Calculated properties

Task: estimate the PBEsol ΔSCF on r2SCAN+rVV10 geometries result for a surface O atom (bonded to In, and to Sn of the adsorbate; accepting an H bond from O; 0.7 Å above the adsorbate-free surface's top heavy atom) beside the adsorbed product of the step O-H* + Sn(NMe2)4 → O-Sn(NMe2)3* + HNMe2 on hydroxylated bixbyite In2O3(111), with 3.4 bridging OH per nm² (coverage 0.56 per nm²) (remark: its lab check passed, but had no case like this; the product may have lower forms).
Answer: E<sub>B</sub>(O 1s) (adsorbate-free surface E<sub>vac</sub> = 0, calibrated to one experimental line) 534.27 eV and XPS chemical shift of O 1s from the substrate component 0.22 eV

Task: estimate the r2SCAN+rVV10 result for the band of the rock of CH3 bonded to C (mixed with the twist of CH2 bonded to C and three Mo; the lower in wavenumber of 2 such; one mode per cell) at the reacting site before the step Et* → CH2=CH2* + H* (earlier: Et is adsorbed alone) on adsorbate-free Mo(110) (slab model with a cell area of 1.1 nm²).
Answer: portion of the band attributable to the stated motion 75 %

Q: What does HSE06 ΔSCF on r2SCAN+rVV10 geometries give for a Cl atom (in Cl3Zr; bonded to Zr, and to Hf of the surface) of the adsorbed product of the step O-H* + ZrCl4 → O-ZrCl3* + HCl on amorphous HfO2 with 6.7 OH per nm² (coverage 0.84 per nm²) (remark: not checked against measurements; one small patch, and a learned potential made the glass; the product may have lower forms)?
A: The Cl 2p3/2 binding energy shift relative to Cl bonded to Zr in gas-phase ZrCl<sub>4</sub> is -2.83 eV.

Q: What does r2SCAN molecular dynamics give for a primary knock-on oxygen atom in Si<sub>2</sub>N<sub>2</sub>O (Si2N2O-type structure (a > b > c), 2 Si neighbours, 200 atoms, 0 K, knock-on launched ≈3° from [100], 18° off the nearest bonded-neighbour direction, 0.5 Å impact parameter with the Si atom 1.6 Å ahead, single 35.7 eV recoil)?
A: The time to peak potential energy is 75.2 fs, the PKA displacement magnitude Δr at maximum E<sub>pot</sub> is 3.77 Å, the minimum N–N distance reached in the cell is 2.49 Å, the minimum N–O distance reached in the cell is 1.87 Å, the minimum N–Si distance reached in the cell is 1.40 Å and the minimum O–O distance reached in the cell is 1.34 Å.

Q: What does r2SCAN+rVV10 give for the band of the antisymmetric Si-C stretch of CH3 bonded to Si (mixed with the rock of CH3 bonded to Si; 2 modes per cell) at the reacting site after the step Ge-H* + SiMe3(NMe2) → Ge-SiMe3* + HNMe2 on H–Ge(100)(2×1) with one Ge–H bond per dimer atom (slab model with a cell area of 1.3 nm²) (remark: the product may have lower forms)?
A: The mean bond length ⟨r⟩ of the stretching bonds is 1.871 Å, the Cartesian spring constant between the bonded atoms along the internuclear axis is 14.3 eV/Å² and the portion of the band attributable to the stated motion is 50 %.

Q: What does PW6B95-D3(BJ)//ωB97X-D3(BJ) give for the gas-phase conversion of MoF<sub>5</sub>I to MoF<sub>4</sub>I<sub>2</sub> via protonolysis by HI with release of HF (remark: the same calculation in ωB97M-V missed its lab check on transition metals' reaction enthalpies)?
A: The 298 K reaction enthalpy is 4.1 kJ/mol.

Q: What does DFT-r2SCAN give for Ir at the Cu(111)/β-Si<sub>3</sub>N<sub>4</sub>(0001) coincidence interface (substitutional at the most loosely packed Cu site, 0.50 nm² per solute, 9:1 supercell matching, rotation 0°, in-plane strain in Si<sub>3</sub>N<sub>4</sub> of -0.3% and -0.3%) (remark: not checked against measurements; an idealized interface, with no sites tried inside the Si3N4)?
A: The solute segregation energy, referenced to a substitutional site in bulk Cu (negative values favour segregation) is 0.35 eV.

Q: What does r2SCAN+rVV10 give for a shorted capacitor of polar (Pca21) Hf0.5Zr0.5O2 (001) on Ti-ended TiN(111) and under Ta-ended TaN(111) (8 cation planes thick, ordered alloy, rock-salt TiN and rock-salt TaN strained to fit the film, abrupt single-domain model, polarization counted from cubic fluorite, polarized toward the top interface) (remark: not checked against measurements)?
A: The P<sub>z</sub>(mid-film structure) − P<sub>z</sub>(cubic fluorite) at zero field is 61.6 μC/cm2, the dielectric displacement at the film centre is 63.7 μC/cm2, the strain normal to the interface at the film's mid-thickness, taking bulk with the same in-plane lattice as zero is -0.3 % and the mean bulk cation–anion polar displacement along the out-of-plane direction is 0.29 Å.